Si3Ge2Sn [Imm2], (100) surface, 8.0 Å film, hydrogen-capped by GGA-PBE (remark: doubtful: it includes the strain energy of another functional's geometry) => surface formation energy with respect to the bulk and H2 molecules 0.236 J/m^2
PbZnO2 [#129], (001) biaxial strain ε_∥ = +2%, ordered-cell indexing by PW91 => calculated widest DOS gap near the Fermi level E_F 0.510 eV, calculated HOMO-LUMO gap 0.510 eV